DFT results

1. MoCl4 on C2H5-precovered Mo(110) (3.6 C2H5/nm²), 1.12 nm² cell: rev-vdW-DF2 (remark: this method missed its lab check on clean surfaces; it may split as it lands) E_ads (negative if bound) -4.67 eV
2. AsH3 adsorbed on amorphous Al2O3 with 7.2 OH per nm², coverage 0.90 per nm², intact: rev-vdW-DF2//r2SCAN+rVV10 (remark: not checked against measurements; one small patch, and a learned potential made the glass; the surface is metastable, as it has a lower form) adsorption energy E_ads (negative = exothermic) -0.34 eV